crystal	symmetry	system	theory	remark	result
Al2InNAs2	I-4m2, no. 119	neutral V_N defect, supercell size: 30 atoms, reference: pure elements	r2SCAN meta-GGA	-	ΔEf 2.56 eV
Al3InBAs5	R3m, no. 160	(11-20) surface, 3.9 Å thick film	HSE06 hybrid DFT	-	theoretical lowest direct bandgap 2.286 eV
Ti2Sn3S8Se2	P3m1	neutral Sn-on-Ti antisite (site 2 of 2), 45-atom cell	r2SCAN0	-	M_tot per cell 0.000 Bohr magnetons; largest atomic spin magnetic moment 0.000 Bohr magnetons
MgSnSb2	I-42d	Ca substituting for Mg, 1 in 10	HSE06 hybrid DFT	-	substitution energy E_sub -0.36 eV
PdBa2Ge	-	film, in (11-20) orientation,, slab thickness of about 9 Å, indexed in the ordered cell, Pd atoms nearest the surface replaced with Au	r2SCAN meta-GGA	-	DOS within ~0.2 eV of EF 0.631 states/eV per atom
Fe5B2Si	I4/mcm, no. 140	Pt_Si defect, 1 in every 4 substituted	r2SCAN meta-GGA	-	DOS within ~0.4 eV of EF 0.514 states/eV per atom; spin polarization near EF -34.68 %; M_tot per cell 47.03 Bohr magnetons; largest atomic spin magnetic moment 2.614 Bohr magnetons
In7P6As	R3m, no. 160	-	r2SCAN meta-GGA	-	ΔEf -0.37 eV atom⁻¹
TaHf4SSe9	P1, no. 1	neutral V_Hf defect (site 2 of 4), supercell size: 30 atoms, reference: pure elements	rVV10	doubtful: the cell, or its vacuum, may be too small for this result	ΔEf 4.99 eV